DFT results

With B3LYP-D4/C-PCM with no outer waters, we obtain for aqueous [Ga(C2H8N2)3]³⁺ (octahedral, singlet, ligand bound by 6 amine N; ligand, in any protonation state: ethylenediamine) a Ga–N coordination bond length for the ligand's amine group of 2.108 Å.